formula & system & functional & remark & closest-approach distance r$_{min}$ of the projectile to any fluorine atom [Å] & closest-approach distance r$_{min}$ of the projectile to any silicon atom [Å] & maximum Si recoil energy in the slab [eV] & maximum F recoil energy in the slab [eV] \\
\hline
dimerized Si(100) (2×1) with a single F chemisorbed on every dimer atom & one impact of a neutral 50 eV Ar atom, 0° incidence, targeted 0.1 Å from the center of the widest gap between the uppermost atoms, passing 1.89 Å from Si at −1.2 Å and 0.15 Å from Si at −2.5 Å relative to the top, 0 K slab & r2SCAN molecular dynamics & one trajectory, not a mean & 2.70 & 1.38 & 36.10 & 0.26 \\